Simulation summary

| crystal | symmetry | case | method | remark | result |
|---|---|---|---|---|---|
| bulk Ni | Fm-3m | etch reaction Ni(s) + 2 HCl(g) + 2 NH3(g) → NiCl2(NH3)2(g) + H2(g) | rev-vdW-DF2//r²SCAN+rVV10 | only r2SCAN+rVV10 has a lab check's verdict; another spin state is close in energy | overall reaction energy per atom removed -1.18 eV |
| zinc-blende SiGe | F-43m | S on Si's site, an ordered alloy, charge +1, spin 1/2, about Td symmetry, nucleus: Ge with 4 Si at 2.40 to 2.41 Å, 3.83 Å from the atom with the most spin, mean of 12 alike | PBEsol on HSE06 geometries | - | net spin on the atom (in its Voronoi cell) 0.010 electrons |
| MoSi2 | P6_222 | cleavage along the (10-11) plane, C40 structure, split-layer cut (one plane's atoms distributed over both sides), symmetric Si termination | r2SCAN | r2SCAN probably overstates the clean faces' magnetism; treated as a metal, though r2SCAN gives it a small gap; this cut was chosen for its relaxed work, and a flat one may break fewer bonds | traction (at a rigid opening of 1.05 Å) 25.1 GPa; traction (at a rigid opening of 1.4 Å) 14.5 GPa; traction (at a rigid opening of 1.9 Å) 6.41 GPa; traction (at a rigid opening of 2.6 Å) 2.96 GPa; traction (at a rigid opening of 3.6 Å) 1.10 GPa |
| Mo(110), with half a layer of O in threefold hollows (2×1) | - | band of the symmetric Mo-N stretch of N bonded to two C and two Mo (mixed with the torsion of CH3 bonded to N; motion of the slab's own bonds; one mode per cell) at the reacting site after the step SiMe3(NMe2) → SiMe3* + NMe2*, 1.1 nm² cell | r²SCAN+rVV10 | the product may have lower forms | mean length of the stretching bonds 2.174 Å; Cartesian force constant between the bond's two atoms (along the bond) 6.7 eV/Å² |
| I-substituted H/4H-SiC(000-1) (one H atop each outermost C, 12.2 H per nm² replaced) | - | reaction H(surface) + HI(g) → I(surface) + H2(g), 0.98 nm² surface cell | RPBE//r²SCAN+rVV10 | r2SCAN+rVV10 missed its lab check on metals; a rebuilt layer, which a real surface needn't reach; on the hexagonally stacked one of this polytype's two terraces | mean reaction energy (from zero up to this coverage) 1.84 eV; mean reaction energy (from 9.2 per nm² up to this coverage) 0.72 eV |
| aqueous Si(OH)F2-GeH3 + F⁻ reaction (Si–Ge cleavage, SiGe cluster model) | - | 3 additional explicit water molecules, 1 M etchant, associative mechanism | PBE0-D3(BJ)/SMD//B3LYP-D4 | this method missed its lab check; in ωB97M-V/SMD it lies below a neighboring minimum, so is no barrier from that side | Gibbs energy of the first transition state relative to the separated reactants (Si-F forms, 25 °C) 20.4 kJ/mol; Gibbs energy of the third transition state relative to the separated reactants (H transfer, 25 °C) 24.7 kJ/mol; Gibbs energy of the fourth transition state relative to the separated reactants (H transfer, 25 °C) 30.7 kJ/mol |
| AlN | - | (Va_{N}–B_{Al}) defect complex, charge state +2, Cs symmetry | RPBE at r²SCAN's lattice | - | mean distance from B to 3 N neighbours (for the defect's B) 1.528 Å |
| θ-Al2O3 | - | (N_{O}–Hf_{Al}) defect complex, charge -1, spin 1/2, on the Al site with 6 O at a mean 1.93 Å and the O site with 4 Al at a mean 1.93 Å, about Cs symmetry, nucleus: Hf with 1 N at 2.02 Å and 5 O at 2.04 to 2.29 Å, part of the defect and with the most spin | PBEsol on HSE06 geometries | - | net spin on the atom (in its Voronoi cell) 0.320 electrons |